Calculated properties

B2 PdCu, copper-site tin, 1 of 16 replaced by r2SCAN meta-GGA => mean density of states in a window of roughly ±0.4 eV centred on EF 0.524 states/eV per atom
IrBiP (iridium bismuth phosphide) (#14) by DFT (PBEsol) (remark: doubtful) => orientationally averaged electronic relative permittivity εr,∞ 34.43, direction-averaged n(0) 5.868